First-principles data

SiN:H (Si-rich, amorphous, H content 13 at.%, model Si52N56H16), reaction Si-Si + H2O → Si-OH + H-Si of one molecule with one Si-Si bond, one bond selected for low TS energy, r = 2.26 Å, CN(attacked Si) = 3 N + 1 Si, CN(leaving Si) = 3 N + 1 Si, angles to the bond at the leaving atom 96°, 109° and 122° / PBE0-D3(BJ) on r²SCAN+rVV10 geometries (remark: barely checked against measurements; the glass is a bond-switching model; probably about 0.2 eV too low, to judge by coupled cluster on molecules; the highest of 2 saddles) / relative TS energy ΔETS (w.r.t. the gas-phase reactant and guest-free glass) 0.97 eV / activation energy relative to the molecule's lowest-energy state next to the bond 1.53 eV
a-Al2O3 slab with 7.2 surface OH per nm², reaction Mo(CO)6 → Mo(CO)5* + CO at a full inhibitor layer of iodoethane (bound by EtI + H* → C2H5* + HI; 4.5 per nm²), less one molecule per cell,, simulation cell cross-section 1.11 nm² / HSE06-D3(BJ)//r²SCAN+rVV10 (remark: not checked against measurements; an unconfirmed saddle; one patch of a glass that a learned potential made; the slab has a lower form) / ETS relative to the separated reactants 0.75 eV / activation barrier from the adsorbed state 1.37 eV
clean (110) facet of W, reaction [C4H12NSi]* + Ta(NMe2)5 → NMe2* + [C4H12NSi]Ta(NMe2)4* (Ta(NMe2)5 = pentakis(dimethylamido)tantalum) at a full inhibitor layer of bis(dimethylamino)dimethylsilane (bound by SiMe2(NMe2)2 → SiC4H12N* + C2H6N*; 1.3 per nm²), simulation cell cross-section 1.48 nm² / optB88-vdW//r²SCAN+rVV10 (remark: not checked against measurements; from a constrained structure, not a true saddle) / ETS relative to the separated reactants 3.64 eV / activation barrier from the adsorbed state 4.55 eV
hydrogenated amorphous silicon carbonitride (SiCN:H) with 21% H (modelled as Si46N32C26H28), reaction Si-H + HF → Si-F + H2 of one molecule with one Si-H bond, at one 1.47 Å bond picked for a low transition state, with the attacked Si bonded to 1 H, 2 N and 1 C, and the leaving H to 1 Si / r²SCAN+rVV10 (remark: barely checked against measurements; the glass is a bond-switching model; other bonds change too; this glass's gap and easiest reactions may be those of defects; probably about 0.2 eV too low, to judge by coupled cluster on molecules; the highest of 3 saddles; the H passes by way of another atom; a higher saddle may lie on the way) / relative TS energy ΔETS (w.r.t. the gas-phase reactant and guest-free glass) 0.46 eV / activation energy relative to the molecule's lowest-energy state next to the bond 0.66 eV
bare Ru(0001), reaction [C4H7O2]* + Ru(EtCp)2 → EtCp* + [C4H7O2]Ru(EtCp)* (Ru(EtCp)2 = bis(ethylcyclopentadienyl)ruthenium) at a full inhibitor layer of butanoic acid (bound by nPrCOOH → C4H7O2* + ½ H2; 6.3 per nm²), 1.57 nm² cell / r²SCAN+rVV10 (remark: not checked against measurements; a structure isn't fully relaxed; a surface atom is drawn up, over an unknown barrier; from a constrained structure, not a true saddle) / ETS relative to the separated reactants 10.94 eV / activation barrier from the adsorbed state 11.48 eV
methylated amorphous SiO2 as a model for SiOCH, with 2.8 Si–CH3 nm⁻² and 1.4 OH nm⁻², reaction O-H* + MoCl5 → O-MoCl4* + HCl at a full inhibitor layer of bis(dimethylamino)dimethylsilane (bound by SiMe2(NMe2)2 + H* → SiC4H12N* + C2H7N; 0.7 per nm²), simulation cell cross-section 1.45 nm² / rev-vdW-DF2//r²SCAN+rVV10 (remark: not checked against measurements; its electronic state is in doubt; one patch of a glass that a learned potential made; the slab may have a lower form) / ETS relative to the separated reactants 1.54 eV / ΔE‡ shift of the TS level by the inhibitor (inhibited − uninhibited, best site on each) 1.60 eV
clean (100)-oriented TiN surface, reaction RuCp2 → C10H9Ru* + H* (by C-H scission, on the surface's metal atoms; RuCp2 = bis(cyclopentadienyl)ruthenium) at a full inhibitor layer of ethanol (bound by EtOH → C2H5O* + ½ H2; 6.7 per nm²), simulation cell cross-section 1.78 nm² / rev-vdW-DF2//r²SCAN+rVV10 (remark: not checked against measurements; from a constrained structure, not a true saddle) / ETS relative to the separated reactants 2.96 eV / activation barrier from the adsorbed state 3.37 eV / ΔE‡ shift of the TS level by the inhibitor (inhibited − uninhibited, best site on each) 2.13 eV
a-Si3N4 with an areal density of 4.3 per nm² for NH2 and 4.3 per nm² for NH, reaction [C5H7O2]* + Ru(C6H6)(chd) → [C5H7O2]Ru(C6H6)* + chd (Ru(C6H6)(chd) = (benzene)(1,3-cyclohexadiene)ruthenium) at a full inhibitor layer of acetylacetone (enol) (bound by Hacac + NH2* → C5H7O2* + NH3; 3.4 per nm²), simulation cell cross-section 1.16 nm² / optB88-vdW//r²SCAN+rVV10 (remark: not checked against measurements; from a constrained structure, not a true saddle; its edge-sharing tetrahedra may be unusually reactive; one patch of a glass that a learned potential made; the products lie above the transition state; the slab has a lower form) / ETS relative to the separated reactants 1.82 eV